DFT results

According to GGA-PBEsol, a (001)-oriented Ag₂Cu₃Al₂ surface (space group C2/m, monoclinic) (thickness t = 6.9 Å) (remark: doubtful) has a work function of 4.3 eV.
At the GGA-PBEsol level, a (10-11)-oriented Au₂Sn₃ surface (space group R-3c, rhombohedral) (thickness t = 5.9 Å) shows a work function of 4.3 eV.
At the r2SCAN+rVV10 level, the (110) surface of MgRhCoSi (space group F-43m) (8.2 Å film) shows a work function of 4.4 eV.
According to r²SCAN, a (110)-oriented CaLa₄Y surface (space group P4/mmm, tetragonal) (thickness t = 10.4 Å) has a work function of 2.8 eV.
According to rMS-RPBEl, a (110)-oriented Ti₂FeIr surface (space group Fm-3m, cubic) (thickness t = 8.5 Å) (remark: doubtful) has a work function of 4.3 eV.
According to r2SCAN-L, a (100)-oriented NiCu₃ surface (space group I4/mmm, tetragonal) (thickness t = 8.9 Å) has a work function of 4.7 eV.
At the GGA-PBEsol level, sulfur replacing chlorine (S_Cl) in a sheet of CaZnAsCl (1 in every 8 substituted) (remark: doubtful) shows a work function of 5.0 eV.
According to r²SCAN, indium replacing tin (In_Sn) in a sheet of SnPt₂Se₆ (1 in every 4 substituted) has a work function of 6.1 eV.
According to HSE06, a (11-20)-oriented MgYPd₄Sn₂ surface (space group R-3m, rhombohedral) (thickness t = 11.5 Å) has a work function of 3.8 eV.
According to r²SCAN, a (110)-oriented WCo₃Al₂ surface (space group P4/mmm, tetragonal) (thickness t = 7.7 Å) has a work function of 4.8 eV.
According to TASK, a (0001) film of Ir (about 13 Å thick, with Pd for the outermost Ir) has a work function of 4.5 eV.
At the HSE06 level, a (110)-oriented Cu₅Al₄ surface (space group I4/mmm, tetragonal) (thickness t = 11.1 Å) (remark: doubtful: the k-mesh, or the interpolation on it, may be too coarse) shows a work function of 4.4 eV.
According to N12, the (100) surface of Mn3Ga2Al2 (space group C2/m) (4.0 Å film) has a work function of 4.1 eV.
According to TM, a (101)-oriented IrRh₄In₅ surface (space group P4/mmm, tetragonal) (thickness t = 12.2 Å) has a work function of 3.9 eV.
At the HSE12s level, a (001)-oriented YRu₄P₂ surface (space group P4₂/mnm, tetragonal) (thickness t = 3.7 Å) shows a work function of 4.3 eV.
According to r²SCAN, a (100)-oriented TaNb₆Mo₂ surface (space group C2/m, monoclinic) (thickness t = 14.6 Å) has a work function of 3.8 eV.
According to HSE06, a (010)-oriented Ir₂Si surface (space group Pnma, orthorhombic) (thickness t = 8.0 Å) has a work function of 5.1 eV.
According to HSE12s, a thin (10-10)-oriented layer of Fe₂Ge (thickness ~11 Å, Co replacing the outermost Fe atoms) (remark: doubtful) has a work function of 4.5 eV.
According to WC, a (010)-oriented SrLaO₄ surface (space group Cm, monoclinic) (thickness t = 10.1 Å) has a work function of 4.2 eV.
At the BLYP level, a (100)-oriented SrPd₂Si₂ surface (space group I4/mmm, tetragonal) (thickness t = 10.7 Å) shows a work function of 3.4 eV.
According to r2SCAN+SOC, the (010) surface of Zr5C4N (space group Immm) (4.6 Å film) has a work function of 2.6 eV.
At the vdW-DF3-opt1 level, a thin (110)-oriented layer of Zr₃Ti₂Zn (thickness ~9 Å, Mn replacing the outermost Ti atoms) shows a work function of 3.7 eV.
According to GGA-PBEsol, the (10-10) surface of Ti3Al (space group P63/mmc) (14.8 Å film) has a work function of 3.4 eV.
According to HSE06, a (100)-oriented Ti₇Rh surface (space group Immm, orthorhombic) (thickness t = 6.1 Å) has a work function of 3.5 eV.
According to HISS, a (100)-oriented Rh₃GeBi₂ surface (space group Cmc2₁, orthorhombic) (thickness t = 17.4 Å) has a work function of 4.5 eV.
At the SOGGA level, the (11-20) surface of KPtF6 (space group R-3m) (7.6 Å film) shows a work function of 8.1 eV.
At the MS1 level, a thin (100)-oriented layer of MgLaY (thickness ~8 Å, In replacing the outermost Mg atoms) shows a work function of 3.3 eV.
At the GGA-PBEsol level, a (010)-oriented TaRuSi surface (space group P2₁/m, monoclinic) (thickness t = 7.4 Å) shows a work function of 4.6 eV.
At the HSE06 level, a (100)-oriented CrB-type LaGa surface (space group Cmcm, orthorhombic) (thickness t = 4.5 Å) shows a work function of 2.6 eV.
According to r²SCAN, the (010) surface of Sc3RhCo2Ge3 (space group Amm2) (22.1 Å film) has a work function of 3.7 eV.
At the HSE06 level, a (11-20)-oriented Ti₄AuC₂Sb surface (space group P-6m2, hexagonal) (thickness t = 6.2 Å) shows a work function of 3.7 eV.
At the GGA-PBEsol level, a (101)-oriented tetragonal U₃Si surface (thickness t = 4.8 Å) shows a work function of 3.7 eV.